First-principles data

PET-MAD-S 1.6 (machine-learned potential) gives orthorhombic O5Ta2 [Cmmm] (+0.75% biaxial strain in the (001) plane) an energy relative to the unstrained cell of 2.513 meV/atom and a mean in-plane stress, positive in tension of 3.893 GPa.
HSE06 hybrid DFT predicts that Ca4GeBr4 [P-43m] has a theoretical smallest direct gap of 0.926 eV.
DFT (PBE) gives InAlBi2 [P3m1] a lowest optical phonon at the zone centre (negative if imaginary) of 24.07 cm⁻¹.
PET-OMat-S (machine-learned potential) gives tetragonal HfS4Zr [I-4m2] a shear modulus (Hill average) of 30.05 GPa, a Young's modulus (Hill average) of 76.13 GPa, an elastic constant C11 of 187.9 GPa, an elastic constant C12 of 40.68 GPa, an elastic constant C13 of 31.00 GPa and an elastic constant C33 of 40.66 GPa.
DFT (PBEsol) gives tetragonal Gd2O8SiW [I-4] (at 2 GPa) a net magnetic moment of 1.17 μB per atom.
PET-OMat-S (machine-learned potential) predicts that orthorhombic NbW [Cmmm] (-1.5% uniaxial strain along [010]) (remark: without LO-TO splitting) has a highest zone-center phonon frequency of 221 cm⁻¹.
DFT-LDA gives trigonal B2SiTa3 [P-3m1] (+2.4% uniaxial strain along [0001]) a density of states within about 0.2 eV of the Fermi level of 0.415 states/eV per atom, an energy relative to the unstrained cell of 4.021 meV/atom and a uniaxial stress, positive in tension of 3.997 GPa.
DFT (PBEsol) predicts that MnPtBi [P42/mmc] has a density of states within about 0.2 eV of the Fermi level of 0.489 states/eV per atom, a spin polarisation near the Fermi level of -16.32 % and a largest spin moment on one atom of 4.091 μB.
DFT (PBE) gives hexagonal C2HfTa3 [P63/mmc] a density of states within about 0.4 eV of the Fermi level of 0.578 states/eV per atom.
PBE+D3(BJ) gives trigonal MoS3TeW [P3m1] a formation energy of -0.76 eV per atom.
PBE+D3(BJ) gives hexagonal GaInS2 [P-6m2] (remark: without LO-TO splitting) a highest zone-center phonon frequency of 332 cm⁻¹.
MACE-MPA-0 (machine-learned potential) predicts that Li2TaNbS6 [R3] has a formation energy of -1.00 eV per atom.
r²SCAN+rVV10 predicts that L11 NiCu [R-3m] (remark: doubtful) has a density of states within about 0.2 eV of the Fermi level of 0.750 states/eV per atom, a spin polarisation near the Fermi level of -43.30 % and a largest spin moment on one atom of 0.284 μB.
PET-OMat-S (machine-learned potential) gives trigonal MoN2Zr [P-3m1] (-2% uniaxial strain along [0001]) a volume of 11.2 Å³ per atom.
DFT (PBEsol) predicts that NaCsGeH6 [F-43m] has a density of 2.841 g/cm³, a mean distance to the nearest neighbour of 1.916 Å, a lattice constant a of 8.186 Å and a mean distance from the H site to its first shell of neighbours of 1.706 Å.
DFT (PBEsol) gives Ca3ZnO4 [P4/mmm] (on the lattice of Ca3CdO4) a lowest optical phonon at the zone centre (negative if imaginary) of -177.1 cm⁻¹.
r2SCAN meta-GGA gives Ta2Nb2WC5 [R-3m] (+1% biaxial strain in the (0001) plane) (remark: doubtful: the k-mesh, or the interpolation on it, may be too coarse) a density of states within about 0.2 eV of the Fermi level of 0.371 states/eV per atom.
r²SCAN+D3(BJ) gives hexagonal AlB5N6 [P-62m] (+3% uniaxial strain along [1-100]) a mean transverse strain of -0.605 %.
PBE+D3(BJ) gives CuInBr4 [C2/m] (at 0.5 GPa) a volume of 26.1 Å³ per atom.
DFT (PBEsol) gives orthorhombic HfSi [Cmmm] a density of states within about 0.2 eV of the Fermi level of 0.475 states/eV per atom.
DFT (PBE) gives L11 PtPd [R-3m] a volume of 15.4 Å³ per atom.
HSE06@PBE gives a sheet of CdH2O2 a theoretical band gap of 3.90 eV.
optB88-vdW predicts that Ti4SiAl3 [Cmmm] has a density of states within about 0.2 eV of the Fermi level of 0.731 states/eV per atom.
DFT (PBE) predicts that cubic IrRu [Pm-3m] has a density of states within about 0.2 eV of the Fermi level of 1.774 states/eV per atom, a mean Fermi velocity of 3.480 10⁵ m/s, a spin polarisation near the Fermi level of 4.95 % and a largest spin moment on one atom of 0.578 μB.